DFT results

| Crystal | System | Functional | Remark | d_min(Si–O) [angstrom] | Longest Si–O bond [angstrom] | Surface–adsorbate Si–Si bond distance [angstrom] |
|---|---|---|---|---|---|---|
| a-SiO₂ (4.1 OH/nm²) | surface Si atom (bonded to 3 O, and to Si of the adsorbate; 1.5 Å below the adsorbate-free surface's top heavy atom) beside reacted SiF2 (inserted into a surface Si-O bond), coverage 0.69 × 10¹⁴ cm⁻² | r²SCAN+rVV10 | one small patch, and a learned potential made the glass; the surface is metastable, as it has a lower form; other products may be lower | 1.62 | 1.64 | 2.32 |